Simulation summary

Q: What does r2SCAN+rVV10 give for Br2ClCsCu2 [Cmcm]?
A: The magnitude of the Cu quadrupole coupling constant is 10.7 MHz, the highest ν_NQR(Cu) is 5.53 MHz, the EFG tensor eigenvalue V_zz for Br is 15.8 ×10²¹ V/m², the η_Q(Br) is 0.82, the magnitude of the Br quadrupole coupling constant is 118 MHz and the highest ν_NQR(Br) is 65.1 MHz.

Q: What does DFT-r2SCAN give for Al2Cr3CuSe8 [R3m]?
A: The magnitude of the Cr quadrupole coupling constant is 2.30 MHz and the highest ν_NQR(Cr) is 1.32 MHz.